SnZr$_5$Sb$_3$ (No. 193) by r2SCAN → optical absorption per unit volume of a small spherical particle in water between 400 and 700 nm 15 μm²/μm³, optical absorption per unit volume of a small spherical particle in water between 700 and 1350 nm 5.0 μm²/μm³
Zr4PdAl (I422) by r2SCAN → optical absorption per unit volume of a small spherical particle in water between 400 and 700 nm 17 μm²/μm³, optical absorption per unit volume of a small spherical particle in water between 700 and 1350 nm 4.2 μm²/μm³
NdCo₂Ge₂ (I4/mmm) by r2SCAN → optical absorption per unit volume of a small spherical particle in water between 400 and 700 nm 17 μm²/μm³, optical absorption per unit volume of a small spherical particle in water between 700 and 1350 nm 7.9 μm²/μm³
CuPdSrAs$_2$ (No. 129) by r2SCAN → optical absorption per unit volume of a small spherical particle in water between 400 and 700 nm 28 μm²/μm³, optical absorption per unit volume of a small spherical particle in water between 700 and 1350 nm 6.7 μm²/μm³
Rh3Pt (Pm-3m) by r2SCAN → optical absorption per unit volume of a small spherical particle in water between 400 and 700 nm 6.9 μm²/μm³, optical absorption per unit volume of a small spherical particle in water between 700 and 1350 nm 1.4 μm²/μm³
HfSe (No. 109) by r2SCAN → optical absorption per unit volume of a small spherical particle in water between 400 and 700 nm 14 μm²/μm³, optical absorption per unit volume of a small spherical particle in water between 700 and 1350 nm 3.4 μm²/μm³
Mg5Pd4In4 (I4/m) by r2SCAN → optical absorption per unit volume of a small spherical particle in water between 400 and 700 nm 17 μm²/μm³, optical absorption per unit volume of a small spherical particle in water between 700 and 1350 nm 3.3 μm²/μm³
Au$_2$Sr$_4$N (No. 139) by r2SCAN → optical absorption per unit volume of a small spherical particle in water between 400 and 700 nm 34 μm²/μm³, optical absorption per unit volume of a small spherical particle in water between 700 and 1350 nm 12 μm²/μm³
Ba2Pd4GaSn3 (P-4m2) by r2SCAN → optical absorption per unit volume of a small spherical particle in water between 400 and 700 nm 36 μm²/μm³, optical absorption per unit volume of a small spherical particle in water between 700 and 1350 nm 4.9 μm²/μm³
L21 AlTiPd$_2$ by r2SCAN → optical absorption per unit volume of a small spherical particle in water between 400 and 700 nm 18 μm²/μm³, optical absorption per unit volume of a small spherical particle in water between 700 and 1350 nm 6.8 μm²/μm³
CaYPd4Ga2 (P-6m2) by r2SCAN → optical absorption per unit volume of a small spherical particle in water between 400 and 700 nm 29 μm²/μm³, optical absorption per unit volume of a small spherical particle in water between 700 and 1350 nm 5.4 μm²/μm³
ordered TiTa$_{0.5}$Nb$_{0.5}$ (No. 216) by r2SCAN → optical absorption per unit volume of a small spherical particle in water between 400 and 700 nm 16 μm²/μm³, optical absorption per unit volume of a small spherical particle in water between 700 and 1350 nm 5.1 μm²/μm³
ZnIrHfSc (No. 216) by r2SCAN → optical absorption per unit volume of a small spherical particle in water between 400 and 700 nm 15 μm²/μm³, optical absorption per unit volume of a small spherical particle in water between 700 and 1350 nm 6.0 μm²/μm³
VNiTe (No. 164) by r2SCAN+rVV10 → optical absorption per unit volume of a small spherical particle in water between 400 and 700 nm 13 μm²/μm³, optical absorption per unit volume of a small spherical particle in water between 700 and 1350 nm 4.7 μm²/μm³
Au$_2$AgY (No. 225) by r2SCAN → optical absorption per unit volume of a small spherical particle in water between 400 and 700 nm 40 μm²/μm³, optical absorption per unit volume of a small spherical particle in water between 700 and 1350 nm 2.4 μm²/μm³
Cu$_9$Mg$_2$Yb (No. 194) by r2SCAN → optical absorption per unit volume of a small spherical particle in water between 400 and 700 nm 23 μm²/μm³, optical absorption per unit volume of a small spherical particle in water between 700 and 1350 nm 1.9 μm²/μm³
Bi$_4$In$_2$MgBa$_2$ (No. 12) by r2SCAN+rVV10 → optical absorption per unit volume of a small spherical particle in water between 400 and 700 nm 12 μm²/μm³, optical absorption per unit volume of a small spherical particle in water between 700 and 1350 nm 6.6 μm²/μm³
Zn$_6$Cu$_6$Mg (No. 71) by r2SCAN → optical absorption per unit volume of a small spherical particle in water between 400 and 700 nm 12 μm²/μm³, optical absorption per unit volume of a small spherical particle in water between 700 and 1350 nm 2.7 μm²/μm³
Ti4CuGa5 (P4/m) by r2SCAN → optical absorption per unit volume of a small spherical particle in water between 400 and 700 nm 14 μm²/μm³, optical absorption per unit volume of a small spherical particle in water between 700 and 1350 nm 4.9 μm²/μm³
ScHfPSe (R3m) by r2SCAN → optical absorption per unit volume of a small spherical particle in water between 400 and 700 nm 19 μm²/μm³, optical absorption per unit volume of a small spherical particle in water between 700 and 1350 nm 6.9 μm²/μm³
Bi$_4$La$_5$Te (No. 71) by r2SCAN+rVV10 → optical absorption per unit volume of a small spherical particle in water between 400 and 700 nm 11 μm²/μm³, optical absorption per unit volume of a small spherical particle in water between 700 and 1350 nm 2.9 μm²/μm³
ZnCu$_2$ (No. 63) by r2SCAN → optical absorption per unit volume of a small spherical particle in water between 400 and 700 nm 24 μm²/μm³, optical absorption per unit volume of a small spherical particle in water between 700 and 1350 nm 1.5 μm²/μm³
Cu$_3$Ba$_2$P$_4$ (No. 72) by r2SCAN → optical absorption per unit volume of a small spherical particle in water between 400 and 700 nm 10 μm²/μm³, optical absorption per unit volume of a small spherical particle in water between 700 and 1350 nm 4.8 μm²/μm³
Cu2Ag7 (I4/mmm) by r2SCAN → optical absorption per unit volume of a small spherical particle in water between 400 and 700 nm 44 μm²/μm³, optical absorption per unit volume of a small spherical particle in water between 700 and 1350 nm 0.58 μm²/μm³
Rh$_3$HfGe$_2$ (No. 194) by r2SCAN → optical absorption per unit volume of a small spherical particle in water between 400 and 700 nm 12 μm²/μm³, optical absorption per unit volume of a small spherical particle in water between 700 and 1350 nm 5.4 μm²/μm³
Ni$_4$Co$_3$Cr (No. 139) by r2SCAN → optical absorption per unit volume of a small spherical particle in water between 400 and 700 nm 10 μm²/μm³, optical absorption per unit volume of a small spherical particle in water between 700 and 1350 nm 2.8 μm²/μm³
Sc12Ni5Al (Immm) by r2SCAN → optical absorption per unit volume of a small spherical particle in water between 400 and 700 nm 19 μm²/μm³, optical absorption per unit volume of a small spherical particle in water between 700 and 1350 nm 5.2 μm²/μm³
Al$_2$Au$_3$Zr (No. 194) by r2SCAN → optical absorption per unit volume of a small spherical particle in water between 400 and 700 nm 16 μm²/μm³, optical absorption per unit volume of a small spherical particle in water between 700 and 1350 nm 5.3 μm²/μm³
V6PdPt (Pm-3) by r2SCAN → optical absorption per unit volume of a small spherical particle in water between 400 and 700 nm 11 μm²/μm³, optical absorption per unit volume of a small spherical particle in water between 700 and 1350 nm 2.6 μm²/μm³
PdDyAs (No. 62) by r2SCAN → optical absorption per unit volume of a small spherical particle in water between 400 and 700 nm 11 μm²/μm³, optical absorption per unit volume of a small spherical particle in water between 700 and 1350 nm 2.8 μm²/μm³
Sc6MgNi2 (Immm) by r2SCAN → optical absorption per unit volume of a small spherical particle in water between 400 and 700 nm 20 μm²/μm³, optical absorption per unit volume of a small spherical particle in water between 700 and 1350 nm 5.6 μm²/μm³
CaAg4ZnGa2 (R-3m) by r2SCAN → optical absorption per unit volume of a small spherical particle in water between 400 and 700 nm 20 μm²/μm³, optical absorption per unit volume of a small spherical particle in water between 700 and 1350 nm 2.9 μm²/μm³